First-principles data

With DFT (PBEsol), we obtain for a (11-20) slab of GeSiCSn (space group R3m, #160) (t_film = 7.5 Å) (remark: doubtful: the gap is so narrow that the bands may be crossed or inverted) a calculated energy band gap of 0.12 eV.
Calculations on TiSiO4 (space group Pmn21, #31) with HSEsol yield a calculated energy band gap of 3.13 eV.